Calculated properties

* Co2Si-type distrontium germanide: r2SCAN germanium 4s occupation number per atom 1.7, centre of gravity of the occupied Ge 4s states with respect to the top of the valence band -7.13 eV, germanium 4p occupation number per atom 4.4, centre of gravity of the occupied Ge 4p states with respect to the top of the valence band -0.85 eV
* silver hexacyanocobaltate (Ag3Co(CN)6) (P-31m, trigonal): r2SCAN silver 4d occupation number per atom 9.7, centre of gravity of the occupied Ag 4d states with respect to the top of the valence band -2.24 eV, cobalt 3d occupation number per atom 7.6, centre of gravity of the occupied Co 3d states with respect to the top of the valence band -2.60 eV, carbon 2p occupation number per atom 2.4, centre of gravity of the occupied C 2p states with respect to the top of the valence band -3.75 eV
* lanthanum bismuth titanium oxide La3Bi13Ti12O48 (P1, triclinic): r2SCAN lanthanum 5d occupation number per atom 1.1, centre of gravity of the occupied La 5d states with respect to the top of the valence band -2.86 eV, lanthanum 4f occupation number per atom 0.2, centre of gravity of the occupied La 4f states with respect to the top of the valence band -1.83 eV, bismuth 6s occupation number per atom 1.8, centre of gravity of the occupied Bi 6s states with respect to the top of the valence band -8.08 eV
* Li2GeF6 (P321): r2SCAN germanium 4s occupation number per atom 0.5, centre of gravity of the occupied Ge 4s states with respect to the top of the valence band -6.27 eV, germanium 4p occupation number per atom 0.7, centre of gravity of the occupied Ge 4p states with respect to the top of the valence band -3.58 eV, fluorine 2p occupation number per atom 5.6, centre of gravity of the occupied F 2p states with respect to the top of the valence band -1.47 eV
* C11H16BrClNOPt (P-1, triclinic): r2SCAN+rVV10 nitrogen 2p occupation number per atom 3.5, centre of gravity of the occupied N 2p states with respect to the top of the valence band -5.86 eV, hydrogen 1s occupation number per atom 0.7, centre of gravity of the occupied H 1s states with respect to the top of the valence band -5.43 eV, platinum 5d occupation number per atom 8.6, centre of gravity of the occupied Pt 5d states with respect to the top of the valence band -1.82 eV
* CsPtIO6 (P312, trigonal): r2SCAN oxygen 2p occupation number per atom 4.9, centre of gravity of the occupied O 2p states with respect to the top of the valence band -3.19 eV
* intermetallic RhAu2Ga8 (C2/m, monoclinic): r2SCAN rhodium 4d occupation number per atom 8.4, Rh 4d-band center vs. E_F (occupied states) -3.14 eV, gold 5d occupation number per atom 9.5, Au 5d-band center vs. E_F (occupied states) -5.55 eV, gallium 4s occupation number per atom 1.2, Ga 4s-band center vs. E_F (occupied states) -6.22 eV
* yttrium palladium germanide Y3Pd2Ge3 (Cmcm, orthorhombic): r2SCAN germanium 4p occupation number per atom 3.1, Ge 4p-band center vs. E_F (occupied states) -2.78 eV
* Hf2Ru5SiB2 (P4/mbm): r2SCAN hafnium 5d occupation number per atom 2.8, Hf 5d-band center vs. E_F (occupied states) -2.89 eV, ruthenium 4d occupation number per atom 7.3, Ru 4d-band center vs. E_F (occupied states) -2.73 eV, silicon 3p occupation number per atom 2.7, Si 3p-band center vs. E_F (occupied states) -4.03 eV
* intermetallic Sr2NiRh4Sn3 (P-4m2, tetragonal): r2SCAN nickel 3d occupation number per atom 8.8, Ni 3d-band center vs. E_F (occupied states) -1.53 eV, rhodium 4d occupation number per atom 8.6, Rh 4d-band center vs. E_F (occupied states) -2.27 eV, tin 5s occupation number per atom 1.5, Sn 5s-band center vs. E_F (occupied states) -7.85 eV
* TlSb4F13 (I-4, tetragonal): r2SCAN antimony 5p occupation number per atom 1.2, centre of gravity of the occupied Sb 5p states with respect to the top of the valence band -3.46 eV, fluorine 2p occupation number per atom 5.6, centre of gravity of the occupied F 2p states with respect to the top of the valence band -3.15 eV
* Cs2SeS (P2_1/c, monoclinic): r2SCAN+rVV10 cesium 5p occupation number per atom 6.0, centre of gravity of the occupied Cs 5p states with respect to the top of the valence band -8.67 eV, selenium 4p occupation number per atom 4.7, centre of gravity of the occupied Se 4p states with respect to the top of the valence band -1.77 eV, sulfur 3p occupation number per atom 4.9, centre of gravity of the occupied S 3p states with respect to the top of the valence band -1.94 eV